Simulation summary

silicon [Fd-3m, no. 227], cleavage along a (111) plane doped with Ge at Si sites, Ge areal density 3.9 nm⁻², i.e. 1 per 2 in-plane primitive cells, uncharged cell, interlayer spacing 2.36 Å at the cut / PBEsol on rescaled r2SCAN geometries (remark: not checked against measurements; may depend on the slab's thickness; less certain, as the guest may lift the face's reconstruction) / change in relaxed cleavage energy per germanium atom (energy of segregation from the crystal to the cleaved surface, negative means embrittlement): -0.26 eV / relaxed (W_sep − W_sep,pure)/W_sep,pure: -5.7 % / relaxed W_sep (total for the two surfaces): 2.68 J m-2